Formula & Symmetry & Method & Result \\
\hline
SnVO₄ & Cmmm & r2SCAN meta-GGA & crystal density 5.92 g/cm^3; signed distance to the hull of all other phases (positive above) 35 meV atom⁻¹; E_coh 5.40 eV per atom \\
LiClO₄ & Pnma & diffusion Monte Carlo on cohesion (with LDA's fixed nodes, against r2SCAN) & DMC correction to the cohesive energy -0.18 eV per atom \\
Ni₅Al₆ & Immm & r2SCAN meta-GGA & ΔHf -0.64 eV per atom \\
Al5Sb3Te3 & Pmm2 & r2SCAN meta-GGA & bulk modulus 39 GPa \\